DFT results

Compound & System & Method & Remark & Surface energy (mean of both faces, relative to the crystal and free HF and H2O at 0 K) [J/m²] & Energy relative to the bulk monoclinic (P21/c) phase and free HF and H2O at 0 K [meV per cation] & Energy of the crystal that it was cut from relative to the bulk monoclinic (P21/c) phase [meV per cation] & Energy change from the bare film (per pair of charges put on the faces, taking up HF and giving off H2O, negative if favorable) [eV] & Vacuum level at the polarization's positive face minus that at its negative face [eV] & Change in ionisation energy from the bare film (from the bulk band edge, mean of both faces) [eV] \\
\hline
free-standing Hf0.5Zr0.5O2 slab (parent phase: polar orthorhombic Pca21, orientation: (111), cation layers: 10) & P ∥ c, alt. Hf/Zr planes, F⁻ ads. on (+) face, O swapped for F on (−) face, 1 each per 45 Å² & r²SCAN+rVV10 & not checked against measurements & 1.06 & 188.8 & 38.7 & -4.295 & 0.83 & 0.10 \\